First-principles data

Formula & System & Theory & Remark & Bond length F-Si (at the defect, 64-site cell, one k-point) [Å] \\
\hline
silicon-I & Pt–F defect pair (Pt_Si–F_i), charge state -1, C1 symmetry, close to Cs & RPBE at r²SCAN's lattice & further local modes may be missing & 1.666 \\